Calculated properties

Pd2AuZn3 (P4/mmm) was studied in PBEsol (remark: without LO-TO splitting), where its highest zone-center phonon equals 208 cm⁻¹.
Within PET-OMat-S (machine-learned potential), LiAu5Al (P4/mmm) is found to have a shear modulus (Hill average) of 21.82 GPa, a Young's modulus (Hill average) of 61.04 GPa, an elastic constant C11 of 134.0 GPa, an elastic constant C12 of 66.75 GPa, an elastic constant C13 of 96.09 GPa and an elastic constant C33 of 124.3 GPa.
In4N2PAs (I-4) was studied in r2SCAN, where its volume equals 20.6 Å³ per atom.
Ca2Mg3Cu (R-3m) was studied in r2SCAN, where its resistivity times mean free path, ρλ (along c) equals 14.23 10⁻¹⁶ Ω m².
Within HSE06, SnGeSi4 (Imm2) (2 GPa) is found to have a calculated smallest direct gap of 0.858 eV.
Within r²SCAN+D3(BJ), HfSnSSe3 (Cm) (remark: doubtful) is found to have a hole mass (harmonic mean over directions) of 0.591 m_e.
Zr4GeSi (I422) (-4.5% biaxial strain in the (100) plane, other dimensions held) was studied in HISS, where its density of states within about 0.2 eV of the Fermi level equals 0.308 states/eV per atom, its energy relative to the unstrained cell equals 92.96 meV/atom and its mean in-plane stress, positive in tension equals -18.86 GPa.
Within r²SCAN+D3(BJ), Pt3STe3Se2 (R3) is found to have a volume of 22.0 Å³ per atom.